First-principles data

Ni4Zn3Sb2O12 (C2/c, No. 15), antimony-121 Mössbauer spectra / r2SCAN meta-GGA / isomer shift (IS) at the Sb site relative to InSb 7.01 mm/s / Sb Mössbauer quadrupole coupling constant e²qQ 2.90 mm/s / main component V_zz of the EFG tensor at Sb -6.61 ×10²¹ V/m² / (V_xx − V_yy)/V_zz at the Sb site 0.24
KSbO2 (C2/c, No. 15), antimony-121 Mössbauer spectra / r2SCAN meta-GGA / isomer shift (IS) at the Sb site relative to InSb -1.32 mm/s / Sb Mössbauer quadrupole coupling constant e²qQ 16.94 mm/s / main component V_zz of the EFG tensor at Sb -38.6 ×10²¹ V/m² / (V_xx − V_yy)/V_zz at the Sb site 0.58
AgBi2SbO6 (R3), 121Sb Mössbauer spectrum / r2SCAN meta-GGA / isomer shift (IS) at the Sb site relative to InSb 7.22 mm/s / Sb Mössbauer quadrupole coupling constant e²qQ -1.16 mm/s / main component V_zz of the EFG tensor at Sb 2.66 ×10²¹ V/m² / (V_xx − V_yy)/V_zz at the Sb site 0.00
TiGeSb (P4/nmm, No. 129), antimony-121 Mössbauer spectra / r2SCAN meta-GGA / isomer shift (IS) at the Sb site relative to InSb -0.05 mm/s / Sb Mössbauer quadrupole coupling constant e²qQ -3.25 mm/s / main component V_zz of the EFG tensor at Sb 7.41 ×10²¹ V/m² / (V_xx − V_yy)/V_zz at the Sb site 0.00
La3Sb2Te (P-3m1), 121Sb Mössbauer spectrum / r²SCAN+rVV10 / isomer shift (IS) at the Sb site relative to InSb 1.14 mm/s / Sb Mössbauer quadrupole coupling constant e²qQ -0.63 mm/s / main component V_zz of the EFG tensor at Sb 1.43 ×10²¹ V/m² / (V_xx − V_yy)/V_zz at the Sb site 0.00
Sr2Pd3Sb2 (C2/m), 121Sb Mössbauer spectrum / r2SCAN meta-GGA / isomer shift (IS) at the Sb site relative to InSb 1.15 mm/s / Sb Mössbauer quadrupole coupling constant e²qQ 7.46 mm/s / main component V_zz of the EFG tensor at Sb -17.0 ×10²¹ V/m² / (V_xx − V_yy)/V_zz at the Sb site 0.65
palladium zinc antimonide (Pd9ZnSb2) (P4/mmm, No. 123), antimony-121 Mössbauer spectra / r2SCAN meta-GGA / isomer shift (IS) at the Sb site relative to InSb 0.39 mm/s / Sb Mössbauer quadrupole coupling constant e²qQ -0.27 mm/s / main component V_zz of the EFG tensor at Sb 0.62 ×10²¹ V/m² / (V_xx − V_yy)/V_zz at the Sb site 0.00
Y2Rb3SbTe6 (C2/m, No. 12), antimony-121 Mössbauer spectra / r²SCAN+rVV10 / isomer shift (IS) at the Sb site relative to InSb -7.15 mm/s / Sb Mössbauer quadrupole coupling constant e²qQ 1.37 mm/s / main component V_zz of the EFG tensor at Sb -3.13 ×10²¹ V/m² / (V_xx − V_yy)/V_zz at the Sb site 0.01